We ran r²SCAN ΔSCF on r²SCAN+rVV10 geometries on an O atom (in CH4AlO; bonded to H and Al; accepting an H bond from O) of the adsorbed product of the step O-AlMe2* + H2O → O-AlMe(OH)* + CH4 (earlier: AlMe3 monomer binds at O-H and loses Me as CH4) on hydroxylated α-Al₂O₃(0001) surface with 15.3 bridging OH groups per nm² (coverage 0.73 per nm²) (remark: its lab check passed, but had no case like this; the product may have lower forms) and found that its core-level O 1s binding energy (from the vacuum level of the adsorbate-free surface, calibrated to one measured line) is 535.26 eV, its core-level O 1s binding-energy shift (relative to the substrate's own line) is 1.02 eV, its initial-state part of the O 1s shift (relative to the substrate's own line) is -0.04 eV and its final-state (screening) part of the O 1s shift (relative to the substrate's own line) is 1.06 eV.

We ran HSE06 ΔSCF on r²SCAN+rVV10 geometries on a surface O atom (bonded to 2 Hf; level with the adsorbate-free surface's top heavy atom) beside intact adsorbed pyridine on bare m-HfO₂(001) surface (coverage 0.95 per nm²) (remark: its lab check passed, but had no case like this; the surface is metastable, as it has a lower form; a bond of the surface opens) and found that its core-level O 1s binding energy (from the vacuum level of the adsorbate-free surface, calibrated to one measured line) is 534.86 eV and its core-level O 1s binding-energy shift (relative to the substrate's own line) is -1.18 eV.

When a surface O atom (bonded to H, Ga and In; donating an H bond to O; 2.7 Å below the surface's top heavy atom) of amorphous InGaZnO₄ with 6.9 OH groups/nm² is calculated with PBEsol ΔSCF on r²SCAN+rVV10 geometries (remark: its lab check passed, but had no case like this; one small patch, and a learned potential made the glass; the surface is metastable, as it has a lower form), the core-level O 1s binding energy (from the vacuum level, calibrated to one measured line) is 535.96 eV and the core-level O 1s binding-energy shift (relative to the substrate's own line) is 1.31 eV.

When an O atom (in a molecule with no bond to the surface; bonded to H and C; donating an H bond to O) of intact adsorbed HCOOH on trimethylsilylated α-cristobalite SiO₂(101) (2.4 OSiMe3/nm², 2.4 OH/nm²) (coverage 0.61 per nm²) is calculated with HSE06 ΔSCF on r²SCAN+rVV10 geometries (remark: its lab check passed, but had no case like this; one of several forms of this termination; at best metastable, as a reacted form is lower), the core-level O 1s binding energy (from the vacuum level of the adsorbate-free surface, calibrated to one measured line) is 538.87 eV and the core-level O 1s binding-energy shift (relative to the substrate's own line) is 1.64 eV.